{"formula": "InGaZnO4 in a low-density amorphous state at 4.75 g/cm³", "case": "O atom (of a hydroxyl; neighbours In at 2.20 Å (which has 4 O), In at 2.25 Å (5 O), In at 2.34 Å (6 O); H at 0.972 Å; 0.97 Å from the defect) at interstitial H (charge +1; as a hydroxyl; nearest metals In at 2.5 Å, In at 2.6 Å, In at 2.7 Å, Zn at 2.9 Å and Ga at 3.2 Å), 1 eV broadening, energy scale calibrated to ZnO's measured peak", "xc": "r2SCAN with a full core hole", "remark": "not checked against measurements; a learned potential made the glass", "peak absorption cross section at the oxygen K edge (1st peak out of 2) [Mb]": 1.48, "X-ray absorption cross-section σ at the 2nd of 2 O K-edge peaks [Mb]": 0.97}
{"formula": "amorphous In-Zn mixed oxide with a molar In-to-Zn ratio of 2:1", "case": "O atom (of a hydroxyl; neighbours In at 2.21 Å (which has 5 O), In at 2.25 Å (6 O), In at 2.45 Å (6 O); H at 0.975 Å; 0.98 Å from the defect) at interstitial H (charge +1; as a hydroxyl; nearest metals In at 2.6 Å, In at 2.6 Å, In at 2.6 Å, In at 2.7 Å and Zn at 2.8 Å), 1 eV broadening, energy scale calibrated to ZnO's measured peak", "xc": "r2SCAN with half a core hole", "remark": "not checked against measurements; a learned potential made the glass; includes a lasting rearrangement of the glass", "peak absorption cross section at the oxygen K edge (1st peak out of 3) [Mb]": 1.15, "X-ray absorption cross-section σ at the 2nd of 3 O K-edge peaks [Mb]": 1.05, "σ_abs at the 3rd of 3 O K-edge peaks [Mb]": 0.52}
{"formula": "amorphous In-Ga mixed oxide with a molar In-to-Ga ratio of 2:1", "case": "O atom (neighbours Ga at 1.81 Å (which has 4 O), Ga at 1.96 Å (5 O), In at 2.08 Å (6 O)), defect-free, quenched sample 1, 1 eV broadening, energy scale calibrated to ZnO's measured peak", "xc": "r2SCAN with a full core hole", "remark": "not checked against measurements; a learned potential made the glass", "peak absorption cross section at the oxygen K edge (1st peak out of 2) [Mb]": 1.06, "X-ray absorption cross-section σ at the 2nd of 2 O K-edge peaks [Mb]": 0.90}
{"formula": "amorphous In-Ga mixed oxide with a molar In-to-Ga ratio of 1:5", "case": "O atom (neighbours Ga at 1.83 Å (which has 4 O), Ga at 2.01 Å (5 O), In at 2.24 Å (5 O); 3.27 Å from the defect) at an O vacancy (charge 0; the missing O was bonded to 2 In and 2 Ga; nearest metals In at 2.0 Å, In at 2.0 Å, Ga at 2.1 Å, Ga at 2.5 Å and Ga at 3.1 Å), 1 eV broadening, energy scale calibrated to ZnO's measured peak", "xc": "r2SCAN with a full core hole", "remark": "not checked against measurements; a learned potential made the glass", "peak absorption cross section at the oxygen K edge (1st peak out of 2) [Mb]": 1.24, "X-ray absorption cross-section σ at the 2nd of 2 O K-edge peaks [Mb]": 0.68}
{"formula": "amorphous Ga-Zn mixed oxide with a molar Ga-to-Zn ratio of 5:1", "case": "O atom (neighbours Ga at 1.83 Å (which has 4 O), Ga at 1.96 Å (5 O), Ga at 1.97 Å (5 O)), defect-free, quenched sample 7, 1 eV broadening, energy scale calibrated to ZnO's measured peak", "xc": "LAK with a full core hole on r2SCAN geometries", "remark": "not checked against measurements; a learned potential made the glass", "peak absorption cross section at the oxygen K edge (1st peak out of 2) [Mb]": 1.00, "X-ray absorption cross-section σ at the 2nd of 2 O K-edge peaks [Mb]": 0.76}